{"compound": "PdAlIrO₆", "space_group": "P3̄1c", "system": "193Ir Mössbauer effect", "method": "r²SCAN", "QS(Ir) [mm/s]": 2.03, "electric field gradient V_zz at Ir [×10²¹ V/m²]": 13.2, "quadrupole asymmetry parameter for iridium": 0.00}